Crystal	Symmetry	System	Method	Remark	Result
monoclinic HfO2	#14	W_{Hf}–Ca_{Hf}, charge +1, spin 1/2, about C1 symmetry, nucleus: O with 3 Hf at 2.04 to 2.19 Å, 2.8 Å from the atom with the most spin	HSE06 hybrid DFT	this charge is never the stable one	smallest-magnitude principal value of the ¹⁷O hyperfine tensor -0.61 MHz; ¹⁷O HFC principal value Aii (second largest in magnitude) -1.01 MHz; ¹⁷O HFC principal value Aii (greatest in magnitude) -21.2 MHz; core correction A1c to the ¹⁷O Fermi-contact hyperfine coupling 5.63 MHz
m-HfO2 (-111) slab in vacuum (P21/c, 6 cation layers)	-	2×1 cell, bare faces, 2 lanthanum in place of hafnium and 1 oxygen vacancy per 87 Å² cell, dopants in the first cation layer from the surface	r²SCAN on r²SCAN+rVV10 geometries	not checked against measurements	energy to incorporate lanthanum from hexagonal La2O3 while expelling monoclinic HfO2 -0.706 eV per La; change in vacuum-level offset upon doping (face nearer the dopants minus far face) -0.85 eV
clean iridium (111) surface	-	reaction OMe* → H2C=O* + H* (ligand's decomposition on a metal; following MeOH → OMe* + H), periodic surface cell, 1.02 nm²	rev-vdW-DF2//r²SCAN+rVV10	-	ΔE‡ 0.26 eV; reverse activation energy 0.20 eV
amorphous In-Ga oxide (In:Ga = 1:2)	-	O atom (neighbours Ga at 1.84 Å (which has 4 O), In at 2.10 Å (6 O), In at 2.16 Å (5 O); 2.51 Å from the defect) at interstitial H (charge -1; as H on metal; nearest metals In at 1.8 Å, In at 1.9 Å, Ga at 2.6 Å, Ga at 3.0 Å and Ga at 3.1 Å)	r2SCAN meta-GGA	not checked against measurements; a learned potential made the glass; usually not the lowest form at this charge; includes a lasting rearrangement of the glass; without the cell's charged background, about 0.2 eV higher per unit of positive charge; with the core hole its sign may differ	O 1s binding energy shift without final-state effects, relative to the O average in the defect-free film -0.27 eV; initial-state O 1s core-level binding energy shift relative to the same atom in the defect-free structure -1.01 eV